First-principles data

Q: What does DFT-r2SCAN give for Ti₆BP₂ (#189)?
A: The lattice constant a is 6.564 Å, the lattice constant c is 3.368 Å, the density is 4.756 g/cm³, the mean distance to the nearest neighbour is 2.463 Å and the shortest distance between two atoms is 2.310 Å.

Q: What does r²SCAN+rVV10 give for neutral interstitial Li (Liᵢ) in In₂GaN₃ (#9) (36-atom cell)?
A: The calculated widest gap near the Fermi level is 0.588 eV and the calculated gap between filled and empty levels is 0.000 eV.

Q: What does rMS-RPBEl give for Cl substituting for N (site 1 of 3) in HfZrCN (P3m1) (1 in 9) (remark: doubtful: it includes the strain energy of another functional's geometry)?
A: The substitution energy is 3.79 eV.

Q: What does DFT-HSE06 give for a vanadium substitutional on W (site 3 of 4) in Cr₃W₄CN₆ (#156) (8.33% V)?
A: The density of states within about 0.4 eV of the Fermi level is 0.262 states/eV per atom, the spin polarisation near the Fermi level is 11.83 % and the largest spin moment on one atom is 2.810 μB.